{"formula": "MgZnGa₄O₈", "sg": "F4̄3m", "case": "V_O× defect (next to 3 Ga and 1 Zn), 28-site supercell", "xc": "DFT (PBEsol)", "mean outward shift of the defect site's first shell of neighbours [Å]": -0.096, "largest shift of a host atom [Å]": 0.341}
{"formula": "Li₂TaNbS₆", "sg": "R3", "case": "V_Li× defect (site 1 of 2), 30-site supercell", "xc": "DFT (PBEsol)", "mean outward shift of the defect site's first shell of neighbours [Å]": -0.019, "largest shift of a host atom [Å]": 0.098}
{"formula": "HfTiMo₂Si₄", "sg": "C2/m", "case": "Ti_Mo× defect, 32-site supercell", "xc": "r2SCAN meta-GGA", "mean outward shift of the defect site's first shell of neighbours [Å]": 0.022, "largest shift of a host atom [Å]": 0.084}
{"formula": "CrCS", "sg": "Pmn21", "case": "neutral Cr vacancy, 24-atom cell", "xc": "DFT (PBEsol)", "mean outward shift of the defect site's first shell of neighbours [Å]": 0.228, "largest shift of a host atom [Å]": 0.381}
{"formula": "Hf₃As₂S₃", "sg": "P6̄2m", "case": "V_As× defect, 24-site supercell", "xc": "r2SCAN meta-GGA", "mean outward shift of the defect site's first shell of neighbours [Å]": 0.236, "largest shift of a host atom [Å]": 0.349}
{"formula": "Cs₅Cl₃Br₂", "sg": "Cmmm", "case": "Br_Cl× defect (site 2 of 2), 30-site supercell", "xc": "DFT (PBEsol)", "mean outward shift of the defect site's first shell of neighbours [Å]": 0.039, "largest shift of a host atom [Å]": 0.053}
{"formula": "rutile GeO2", "sg": "P42/mnm", "case": "neutral Ge vacancy, 48-atom cell", "xc": "DFT (PBEsol)", "mean outward shift of the defect site's first shell of neighbours [Å]": 0.079, "largest shift of a host atom [Å]": 0.110}
{"formula": "CuZn₂GaS₄", "sg": "I4̄2m", "case": "Ga_Cu× defect, 32-site supercell", "xc": "DFT (PBEsol)", "mean outward shift of the defect site's first shell of neighbours [Å]": 0.127, "largest shift of a host atom [Å]": 0.324}